Computed values

Within HSE06, Hf5Sn3 [P63/mcm] (r2SCAN structure) is found to have a G/A (ballistic) across (0001) of 0.331 ×10¹⁵ S/m², a G/A (ballistic) across (10-10) of 0.219 ×10¹⁵ S/m², a G/A (ballistic) across (11-20) of 0.218 ×10¹⁵ S/m² and a G/A (ballistic) across (10-11) of 0.302 ×10¹⁵ S/m².

Within harmonic transition-state theory on RPBE//rev-vdW-DF2, the surface reaction CH3C(C)CHC(C)CH3(ads) → CH3C(C)CH(ads) + CH3CC(ads) on CN-covered Ru(0001) (2.0 CN per nm²) (lateral cell area: 1.02 nm²) is found to have a log10 k_fwd (s⁻¹) at 200 °C of -1.1, a log10 k_fwd (s⁻¹) at 300 °C of 1.5, a log10 k_fwd (s⁻¹) at 400 °C of 3.3 and a lg(k_rev/s⁻¹) at 300 °C, site-normalised, unit coverages of 3.3.

Within HSE06 ΔSCF on r2SCAN+rVV10 geometries, an O atom (in OH; bonded to H, and to Si of the surface; donating an H bond to O) of reacted H2O2 (split into CH4O (with CH3 from the slab, with no bond to the surface) and OH (on Si)) on SiO2(101) (α-cristobalite, OSiMe3: 2.4 nm⁻², OH: 2.4 nm⁻²) (θ = 0.61 nm⁻²) (remark: its lab check passed, but had no case like this; one of several forms of this termination; other products may be lower) is found to have an O 1s BE (vs. E_vac of the adsorbate-free surface, one-point calibration to experiment) of 536.19 eV and an O 1s binding energy shift relative to the substrate peak of -1.03 eV.

Within rev-vdW-DF2//r2SCAN+rVV10, the etch step (*Si)2SiBr2 → the surface without it + SiBr2(g) (SiBr2 leaving; once the site has reacted with 1 HBr) on Si(100)-(2×1), with one Br on each dimer atom (1.18 nm² cell) (remark: r2SCAN+rVV10 missed its lab check on desorption; includes the strain of a crowded layer) is found to have a ΔE_rxn including desorption of the products of 1.83 eV and an energy change on desorption of the gaseous product of 0.50 eV.

The reaction Br* + H* → HBr(g) (recombinative desorption) at two neighbouring atoms of a step's edge (Si-Br and Si-H) on otherwise H-covered 4H-SiC(000-1) with bilayer steps (2.62 nm² cell) was studied in r2SCAN+rVV10 (remark: not checked against measurements), where its ΔE_rxn (adsorbed products, before desorption) equals 3.86 eV.

the aqueous conversion of [MoO3F2(H2O)]²⁻ (distorted octahedral, singlet) to [MoO3F2]²⁻ (trigonal bipyramidal, singlet) (H₂O(l) used to balance the equation) was studied in r2SCAN-D4/SMD//B3LYP-D4 with no outer waters (remark: not checked against measurements), where its standard ΔG at 25 °C equals -7.5 kJ/mol.

gaseous Al(nBu)Cl2 (name: butyldichloroaluminium) was studied in r2SCAN-D4//ωB97X-D3(BJ) (remark: this method's mean absolute error is over its lab check's limit), where its IE_v equals 9.70 eV.

Within HSE06-D3(BJ)//r2SCAN+rVV10, the reaction N-H* + Ru(dmpd)2 → N-Ru(dmpd)* + Hdmpd (Ru(dmpd)2 = bis(2,4-dimethylpentadienyl)ruthenium) on β-Si3N4(0001) surface with OH and NH densities of 6.0 and 6.0 nm⁻², respectively (slab cell with a surface area of 1.50 nm²) (remark: not checked against measurements; the slab has a lower form) is found to have a reaction energy from the separated reactants to the adsorbed products of 0.12 eV, a reaction energy from the separated reactants to the separated products of 0.80 eV and a gaseous product desorption energy of 0.67 eV.